DFT results

crystal; symmetry; case; method; remark; result
clean (111)A surface of GaAs with 2×2 reconstruction; -; "reaction CCl4(g) → CCl3* + Cl* (dissociative adsorption; CCl3 goes to the As atom and Cl to the Ga atom) at two bonded surface atoms (bare Ga and bare As), 1.66 nm² cell"; rev-vdW-DF2//r²SCAN+rVV10; not checked against measurements; "precursor-state adsorption energy before reaction (negative = bound) -0.35 eV; E_rxn (product vs. separated reactants) -0.65 eV"
hydroxylated monoclinic HfO₂(1̄11) slab carrying 2.3 bridging and 2.3 terminal OH groups per square nanometer; -; "band of the wag of CH2 bonded to C and Si (mixed with the rock of CH3 bonded to C; one mode per cell) at the reacting site after the step O-H* + Si(nPr)Cl3 → O-Si(nPr)Cl2* + HCl, 1.3 nm² cell"; r²SCAN+rVV10; "such values missed their lab check in r2SCAN+rVV10; the product may have lower forms"; "band position (harmonic approximation) 1215 1/cm; harmonic frequency with H replaced by D 1000 1/cm"
clean (101) facet of anatase-phase TiO₂; -; ordered monolayer of the carboxylic acid C7H5F9O2 (R-COOH → RCOO* + H*, R = 1H,1H,2H,2H-perfluorohexyl, H* on a surface anion), 2.07 molecules per nm², 2 per cell; rev-vdW-DF2; not checked against measurements; "reaction energy per molecule relative to the uncoated surface and gas-phase molecules (negative = favorable) -1.71 eV; area-normalized reaction energy with respect to the uncoated substrate and the vapor (negative values favorable) -3.5 eV/nm²"
(1̄11) HfF₄ surface; -; reaction Hf* + 4 F* + 4 Al(CH3)3(g) → Hf vacancy + Hf(CH3)4(g) + 4 AlF(CH3)2(g) at a top Hf atom (originally bonded to 6 F), 1.78 nm² cell; r²SCAN+rVV10; this method missed its lab check on which materials etch; overall reaction energy per atom removed 4.13 eV
a 6-atom Mg cluster on α-cristobalite SiO2(101) with 4.9 F per nm²; -; lowest form found, unreacted with the surface; rev-vdW-DF2; the same calculation in r2SCAN+rVV10 missed its lab check; "per-atom dissociation energy of the supported cluster into isolated adatoms 0.22 eV; energy required to detach a single atom from the cluster onto the bare surface as an isolated adatom 0.30 eV; formation energy per atom relative to the bulk metal 1.01 eV; cohesive energy per atom of the adsorbed cluster, including its bonding to the surface, vs. free atoms (positive = bound) 0.36 eV; energy to split into supported clusters of 4 and 2 atoms 0.49 eV; energy to split into supported clusters of 3 and 3 atoms 0.89 eV"
Cl substituting for Al at the Σ5 (310)[001] symmetric tilt grain boundary in θ-CuAl2; -; 2.2 solute atoms per nm²; r²SCAN + Landauer transport; "this method missed its lab check on pure metals' clean boundaries; may include another fault beside the boundary; may not be converged"; "ΔRA relative to the clean boundary 0.303 fΩ m²; Sharvin-corrected specific resistance 0.805 fΩ m²; R̄ 42.7 %; ballistic Landauer conductance per unit area 0.5299 ×10¹⁵ S/m²"
Pd diffusion along the coincidence interface between Cu (111) and the N-terminated (0001) face of WC-type TaN; -; matched at 4:3 surface cells, rotated by 30°, TaN strained by -0.6% and -0.6%; r2SCAN meta-GGA; "this method missed its lab check; an idealized interface"; "energy of Pd in the substitutional position above its ground-state configuration there 0.00 eV; energy of the Pd–vacancy complex on Cu sites above the most stable Pd configuration there 0.40 eV"
gas-phase ligand exchange CoCp2 + Al(CH3)3 → Co(CH3)Cp + Al(CH3)2Cp; -; -; ωB97M-V//ωB97X-D3(BJ); not checked against measurements; "298 K reaction enthalpy 96.2 kJ/mol; reaction free energy ΔG at 100 °C and 1 bar 82.4 kJ/mol; reaction free energy ΔG at 200 °C and 1 bar 78.6 kJ/mol; reaction free energy ΔG at 300 °C and 1 bar 74.8 kJ/mol; reaction free energy ΔG at 400 °C and 1 bar 70.9 kJ/mol"
a free-standing (111) film of 6 cation layers cut from polar orthorhombic (Pca21) HfO2; -; polar axis c, 1×2 cell, with 2 × (OH⁻ added on the positive face and H⁺ added on the negative face), doped with 1 Si for Hf per 90 Å² cell, dopants in the outermost cation layer at the polarization's positive face; one-shot HSE06 on r²SCAN+rVV10 orbitals and geometries; the same calculation in r2SCAN+rVV10 missed its lab check; seg. energy vs. mid-slab position (negative = favourable) -1.812 eV per Si
elemental ruthenium; P6₃/mmc; (0001) cleavage through a layer of substitutional Cu on Ru sites, 7.9 Cu per nm² or 1 per 2 primitive cells of the plane, neutral cell, cut between atomic planes 2.13 Å apart; PBEsol on rescaled r²SCAN geometries; "not checked against measurements; may be of another magnetic state"; relaxed cleavage energy (sum over both faces) 5.09 J m⁻²
amorphous 1:4:1 indium-gallium-zinc oxide; -; "Zn atom (bonded to 4 O; 2.86 Å from the defect) at an O vacancy holding two H (charge +2; as one H on metal and a hydroxyl; the missing O was bonded to 3 Ga; nearest metals Ga at 1.5 Å, Zn at 2.9 Å, Ga at 3.0 Å, Ga at 3.0 Å and Ga at 3.0 Å)"; r2SCAN meta-GGA; "not checked against measurements; a learned potential made the glass; includes a lasting rearrangement of the glass; without the cell's charged background, about 0.2 eV higher per unit of positive charge; with the core hole its sign may differ"; "Zn 1s binding energy shift without final-state effects, relative to the Zn average in the defect-free film 0.01 eV; Zn 1s binding energy shift in the initial-state approximation, relative to the same atom without the defect 0.06 eV"
SiHCl3 adsorbed on Si-terminated tetragonal MoSi2(112) precovered with 3.6 (Cp) per nm²; -; 1.65 nm² cell; rev-vdW-DF2; the search may have missed a lower arrangement of the layer; "longest Cl-Si bond length in the adsorbate 2.05 Å; internal Si-H bond length of the adsorbate 1.48 Å"
amorphous In-Ga-Zn oxide (In:Ga:Zn = 1:1:2); -; "O atom (bonded to 2 In and 1 Ga; 3.90 Å from the defect) at an O vacancy holding one H (charge +1; as H on metal; the missing O was bonded to 1 Ga and 2 Zn; nearest metals Ga at 1.9 Å, Zn at 1.9 Å, Zn at 2.5 Å, Ga at 3.3 Å and Zn at 3.4 Å)"; LAK on r²SCAN geometries; "such values missed their lab check; a learned potential made the glass"; oxygen-17 quadrupolar coupling C_Q 4.68 MHz
monoclinic ZrO2; P21/c; Ag on Zr's site, charge 0, spin 1/2, about C1 symmetry, nucleus: Zr with 7 O at 2.08 to 2.18 Å, 2.08 Å from the atom with the most spin; DD-PBE0 on HSE06 geometries; a lower, rearranged state exists; "quadrupole interaction constant eQV_zz/h for zirconium-91 -41.2 MHz; net spin within the atom's Voronoi cell -0.018 electrons"
amorphous 3:2:1 indium-gallium-zinc oxide; -; "O atom (bonded to 1 In and 3 Ga; to 3 Ga without the defect; 2.56 Å from the defect) at interstitial H (charge -1; as a hydroxyl; nearest metals Ga at 2.5 Å, Ga at 2.6 Å, Ga at 2.6 Å, In at 2.8 Å and In at 2.8 Å)"; r2SCAN meta-GGA; "not checked against measurements; a learned potential made the glass; it may ionize in a larger cell; metals trap two of the electrons, and in HSE06 such forms are almost never as stable as charge +1; includes a lasting rearrangement of the glass; without the cell's charged background, about 0.2 eV higher per unit of positive charge; with the core hole its sign may differ"; "O 1s binding energy shift without final-state effects, relative to the O average in the defect-free film 0.44 eV; O 1s binding energy shift in the initial-state approximation, relative to the same atom without the defect 0.17 eV"
antiferrodistortive strontium titanium trioxide; -; Cr_Ti, charge -1, spin 3/2, about C1 symmetry, nucleus: O with 2 Ti at 1.89 to 2.03 Å and 3 Sr at 2.71 to 2.78 Å, 4.31 Å from the atom with the most spin, mean of 2 alike; HSE06 hybrid DFT; "some of the distortion may be the host's own; its structure isn't quite that of the measured centre"; "isotropic ¹⁷O HFCC -0.08 MHz; A_dip(¹⁷O) (A∥ = A_iso + 2A_dip) -0.23 MHz; ¹⁷O quadrupole coupling constant -1.13 MHz; nuclear quadrupole coupling asymmetry η 0.20; net spin within the atom's Voronoi cell 0.002 electrons; spin-up minus spin-down p occupation in the atom's PAW sphere 0.001 electrons"